Crystal; System; Functional; Principal ¹³C hyperfine value (smallest in size) [MHz]; Principal ¹³C hyperfine value (middle in size) [MHz]; Principal ¹³C hyperfine value (largest in size) [MHz]; Core-polarization part of the isotropic ¹³C hyperfine coupling [MHz]
beta-silicon carbide; C-C pair (C_Si–C_Si), 3C polytype, charge +1, spin 1/2, about Cs symmetry, nucleus: C with 4 C at 1.57 to 1.67 Å, part of the defect, 1.57 Å from the atom with the most spin; HSE06; -23.3; -24.9; -25.8; 2.80